IrSn4 (I41/acd), r2SCAN structure by DFT-PBEsol -> product ρλ of resistivity and mean free path (constant mean free path, along a) 21.1 ×10⁻¹⁶ Ω m², product ρλ of resistivity and mean free path (constant mean free path, along c) 26.3 ×10⁻¹⁶ Ω m², product ρλ of resistivity and mean free path (constant mean free path, from the conductivity's mean over directions) 22.6 ×10⁻¹⁶ Ω m²
Pd2In (#62), r2SCAN-relaxed structure, b < a < c by LAK -> product ρλ of resistivity and mean free path (constant mean free path, along a) 20.5 ×10⁻¹⁶ Ω m², product ρλ of resistivity and mean free path (constant mean free path, along b) 11.0 ×10⁻¹⁶ Ω m², product ρλ of resistivity and mean free path (constant mean free path, along c) 10.2 ×10⁻¹⁶ Ω m², product ρλ of resistivity and mean free path (constant mean free path, from the conductivity's mean over directions) 12.6 ×10⁻¹⁶ Ω m²
Lu2AlSi2 (#71), structure optimized with r2SCAN, axes chosen so that c > b > a by DFT-PBEsol -> product ρλ of resistivity and mean free path (constant mean free path, along a) 16.7 ×10⁻¹⁶ Ω m², product ρλ of resistivity and mean free path (constant mean free path, along b) 9.66 ×10⁻¹⁶ Ω m², product ρλ of resistivity and mean free path (constant mean free path, along c) 25.6 ×10⁻¹⁶ Ω m², product ρλ of resistivity and mean free path (constant mean free path, from the conductivity's mean over directions) 14.8 ×10⁻¹⁶ Ω m²
skutterudite NiSb3, cell and coordinates from the r²SCAN meta-GGA by r²SCAN+SOC -> product ρλ of resistivity and mean free path (constant mean free path) 17.9 ×10⁻¹⁶ Ω m²
Pd5CdSe (#123), cell and coordinates from the r²SCAN meta-GGA by LAK -> product ρλ of resistivity and mean free path (constant mean free path, along a) 23.2 ×10⁻¹⁶ Ω m², product ρλ of resistivity and mean free path (constant mean free path, along c) 24.3 ×10⁻¹⁶ Ω m², product ρλ of resistivity and mean free path (constant mean free path, from the conductivity's mean over directions) 23.5 ×10⁻¹⁶ Ω m²
molybdenum borosilicide T2 phase, cell and coordinates from the r²SCAN meta-GGA by LAK -> product ρλ of resistivity and mean free path (constant mean free path, along a) 11.3 ×10⁻¹⁶ Ω m², product ρλ of resistivity and mean free path (constant mean free path, along c) 8.55 ×10⁻¹⁶ Ω m², product ρλ of resistivity and mean free path (constant mean free path, from the conductivity's mean over directions) 10.2 ×10⁻¹⁶ Ω m²
Pd5In3 (#55), r²SCAN geometry, c < a < b setting by DFT-PBEsol -> product ρλ of resistivity and mean free path (constant mean free path, along a) 17.7 ×10⁻¹⁶ Ω m², product ρλ of resistivity and mean free path (constant mean free path, along b) 17.5 ×10⁻¹⁶ Ω m², product ρλ of resistivity and mean free path (constant mean free path, along c) 14.2 ×10⁻¹⁶ Ω m², product ρλ of resistivity and mean free path (constant mean free path, from the conductivity's mean over directions) 16.3 ×10⁻¹⁶ Ω m²
LaRh2P2 (#129), cell and coordinates from the r²SCAN meta-GGA by r²SCAN+SOC -> product ρλ of resistivity and mean free path (constant mean free path, along a) 15.6 ×10⁻¹⁶ Ω m², product ρλ of resistivity and mean free path (constant mean free path, along c) 38.3 ×10⁻¹⁶ Ω m², product ρλ of resistivity and mean free path (constant mean free path, from the conductivity's mean over directions) 19.4 ×10⁻¹⁶ Ω m²
CaPtGe2 (Immm), r2SCAN structure, axes a < b < c by DFT-r2SCAN -> product ρλ of resistivity and mean free path (constant mean free path, along a) 14.6 ×10⁻¹⁶ Ω m², product ρλ of resistivity and mean free path (constant mean free path, along b) 39.7 ×10⁻¹⁶ Ω m², product ρλ of resistivity and mean free path (constant mean free path, along c) 26.2 ×10⁻¹⁶ Ω m², product ρλ of resistivity and mean free path (constant mean free path, from the conductivity's mean over directions) 22.8 ×10⁻¹⁶ Ω m²
D8m pentatungsten trisilicide by DFT-r2SCAN (remark: not checked against measurements) -> product ρλ of resistivity and mean free path (constant mean free path, along a) 14.9 ×10⁻¹⁶ Ω m², product ρλ of resistivity and mean free path (constant mean free path, along c) 17.5 ×10⁻¹⁶ Ω m², product ρλ of resistivity and mean free path (constant mean free path, averaged over directions) 15.7 ×10⁻¹⁶ Ω m²
Y4PdGa12 (#229), cell and coordinates from the r²SCAN meta-GGA by DFT-PBEsol -> product ρλ of resistivity and mean free path (constant mean free path) 26.7 ×10⁻¹⁶ Ω m²
fluorite-type scandium(II) hydride, cell and coordinates from the r²SCAN meta-GGA by LAK -> product ρλ of resistivity and mean free path (constant mean free path) 12.7 ×10⁻¹⁶ Ω m²
K2Au3 (Immm), r2SCAN structure, axes a < b < c by DFT-PBEsol -> product ρλ of resistivity and mean free path (constant mean free path, along a) 21.1 ×10⁻¹⁶ Ω m², product ρλ of resistivity and mean free path (constant mean free path, along b) 20.4 ×10⁻¹⁶ Ω m², product ρλ of resistivity and mean free path (constant mean free path, along c) 59.0 ×10⁻¹⁶ Ω m², product ρλ of resistivity and mean free path (constant mean free path, from the conductivity's mean over directions) 26.5 ×10⁻¹⁶ Ω m²
Y5Ru2 (#15), structure optimized with r2SCAN, axes chosen so that a > c > b by DFT-r2SCAN -> product ρλ of resistivity and mean free path (constant mean free path, from the conductivity's mean over directions) 32.5 ×10⁻¹⁶ Ω m²
h-ZrRuAs, cell and coordinates from the r²SCAN meta-GGA by DFT-HSE06 -> product ρλ of resistivity and mean free path (constant mean free path, along a) 29.7 ×10⁻¹⁶ Ω m², product ρλ of resistivity and mean free path (constant mean free path, along c) 11.1 ×10⁻¹⁶ Ω m², product ρλ of resistivity and mean free path (constant mean free path, from the conductivity's mean over directions) 19.0 ×10⁻¹⁶ Ω m²
TlMo6Se8 (#148), cell and coordinates from the r²SCAN meta-GGA by LAK -> product ρλ of resistivity and mean free path (constant mean free path, along a) 53.7 ×10⁻¹⁶ Ω m², product ρλ of resistivity and mean free path (constant mean free path, along c) 46.2 ×10⁻¹⁶ Ω m², product ρλ of resistivity and mean free path (constant mean free path, from the conductivity's mean over directions) 51.0 ×10⁻¹⁶ Ω m²
La5Pb3P (#193), cell and coordinates from the r²SCAN meta-GGA by DFT-PBEsol (remark: its Fermi surface is small, so slight doping could change this greatly) -> product ρλ of resistivity and mean free path (constant mean free path, along a) 197 ×10⁻¹⁶ Ω m², product ρλ of resistivity and mean free path (constant mean free path, along c) 112 ×10⁻¹⁶ Ω m², product ρλ of resistivity and mean free path (constant mean free path, from the conductivity's mean over directions) 157 ×10⁻¹⁶ Ω m²
MgAg2In (Fm-3m), r2SCAN structure by r²SCAN+SOC (remark: the lattice has imaginary phonons at 295 K in one or more functionals) -> product ρλ of resistivity and mean free path (constant mean free path) 12.2 ×10⁻¹⁶ Ω m²
Mg2Ir5BeB2 (#127), cell and coordinates from the r²SCAN meta-GGA by DFT-HSE06 -> product ρλ of resistivity and mean free path (constant mean free path, along a) 22.0 ×10⁻¹⁶ Ω m², product ρλ of resistivity and mean free path (constant mean free path, along c) 6.94 ×10⁻¹⁶ Ω m², product ρλ of resistivity and mean free path (constant mean free path, from the conductivity's mean over directions) 12.8 ×10⁻¹⁶ Ω m²
LiAuSn (#194), cell and coordinates from the r²SCAN meta-GGA by DFT-PBEsol -> product ρλ of resistivity and mean free path (constant mean free path, along a) 15.8 ×10⁻¹⁶ Ω m², product ρλ of resistivity and mean free path (constant mean free path, along c) 10.2 ×10⁻¹⁶ Ω m², product ρλ of resistivity and mean free path (constant mean free path, from the conductivity's mean over directions) 13.4 ×10⁻¹⁶ Ω m²
Ru2Al3 (#139) by r²SCAN+SOC (remark: not checked against measurements) -> product ρλ of resistivity and mean free path (constant mean free path, along a) 13.9 ×10⁻¹⁶ Ω m², product ρλ of resistivity and mean free path (constant mean free path, along c) 33.6 ×10⁻¹⁶ Ω m², product ρλ of resistivity and mean free path (constant mean free path, averaged over directions) 17.2 ×10⁻¹⁶ Ω m²
TlCu2Se2 (I4/mmm), r2SCAN structure by DFT-r2SCAN -> product ρλ of resistivity and mean free path (constant mean free path, along a) 17.2 ×10⁻¹⁶ Ω m², product ρλ of resistivity and mean free path (constant mean free path, along c) 62.0 ×10⁻¹⁶ Ω m², product ρλ of resistivity and mean free path (constant mean free path, from the conductivity's mean over directions) 22.7 ×10⁻¹⁶ Ω m²
L12 ScPt3, cell and coordinates from the r²SCAN meta-GGA by DFT-r2SCAN -> product ρλ of resistivity and mean free path (constant mean free path) 10.2 ×10⁻¹⁶ Ω m²
Ca2Cu2Ga (#71), structure optimized with r2SCAN, axes chosen so that c > b > a by DFT-r2SCAN -> product ρλ of resistivity and mean free path (constant mean free path, along a) 10.6 ×10⁻¹⁶ Ω m², product ρλ of resistivity and mean free path (constant mean free path, along b) 16.4 ×10⁻¹⁶ Ω m², product ρλ of resistivity and mean free path (constant mean free path, along c) 37.5 ×10⁻¹⁶ Ω m², product ρλ of resistivity and mean free path (constant mean free path, from the conductivity's mean over directions) 16.5 ×10⁻¹⁶ Ω m²
ZrNiGa (#189), cell and coordinates from the r²SCAN meta-GGA by LAK -> product ρλ of resistivity and mean free path (constant mean free path, along a) 317 ×10⁻¹⁶ Ω m², product ρλ of resistivity and mean free path (constant mean free path, along c) 8.96 ×10⁻¹⁶ Ω m², product ρλ of resistivity and mean free path (constant mean free path, from the conductivity's mean over directions) 25.5 ×10⁻¹⁶ Ω m²
Nb3Al2N (#213), cell and coordinates from the r²SCAN meta-GGA by r²SCAN+SOC -> product ρλ of resistivity and mean free path (constant mean free path) 38.1 ×10⁻¹⁶ Ω m²
LaRu2Si2 (I4/mmm), r2SCAN structure by DFT-r2SCAN -> product ρλ of resistivity and mean free path (constant mean free path, along a) 24.9 ×10⁻¹⁶ Ω m², product ρλ of resistivity and mean free path (constant mean free path, along c) 10.3 ×10⁻¹⁶ Ω m², product ρλ of resistivity and mean free path (constant mean free path, from the conductivity's mean over directions) 16.9 ×10⁻¹⁶ Ω m²
La2Te5 (#63), r2SCAN-optimized geometry with lattice parameters a < c < b by DFT-r2SCAN (remark: without dispersion, so weakly bound layers or chains may lie too far apart) -> product ρλ of resistivity and mean free path (constant mean free path, along a) 16.6 ×10⁻¹⁶ Ω m², product ρλ of resistivity and mean free path (constant mean free path, along b) 117000 ×10⁻¹⁶ Ω m², product ρλ of resistivity and mean free path (constant mean free path, along c) 16.6 ×10⁻¹⁶ Ω m², product ρλ of resistivity and mean free path (constant mean free path, from the conductivity's mean over directions) 25.0 ×10⁻¹⁶ Ω m²
AuGa2 (Fm-3m), r2SCAN structure by DFT-r2SCAN -> product ρλ of resistivity and mean free path (constant mean free path) 10.5 ×10⁻¹⁶ Ω m²
hafnium tin carbide MAX phase, cell and coordinates from the r²SCAN meta-GGA by DFT-PBEsol -> product ρλ of resistivity and mean free path (constant mean free path, along a) 12.0 ×10⁻¹⁶ Ω m², product ρλ of resistivity and mean free path (constant mean free path, along c) 21.0 ×10⁻¹⁶ Ω m², product ρλ of resistivity and mean free path (constant mean free path, from the conductivity's mean over directions) 14.0 ×10⁻¹⁶ Ω m²
SrHg2Sn2 (C2/m), r2SCAN structure, axes b < c < a by r²SCAN+SOC -> product ρλ of resistivity and mean free path (constant mean free path, from the conductivity's mean over directions) 45.3 ×10⁻¹⁶ Ω m²
C14 Laves phase Li2Ca (P63/mmc), r2SCAN structure by DFT-PBEsol -> product ρλ of resistivity and mean free path (constant mean free path, along a) 12.1 ×10⁻¹⁶ Ω m², product ρλ of resistivity and mean free path (constant mean free path, along c) 20.7 ×10⁻¹⁶ Ω m², product ρλ of resistivity and mean free path (constant mean free path, from the conductivity's mean over directions) 14.1 ×10⁻¹⁶ Ω m²